Calculated properties

PBEsol gives rutile-type iridium oxide (+2.4% biaxial strain in the (001) plane, other dimensions held) a resistivity times mean free path, ρλ (along c) of 16.05 10⁻¹⁶ Ω m², an energy relative to the unstrained cell of 21.82 meV/atom and a mean in-plane stress, positive in tension of 13.04 GPa. r2SCAN gives NbSiAs in P4/nmm, no. 129 a resistivity times mean free path, ρλ (along c) of 60.67 10⁻¹⁶ Ω m².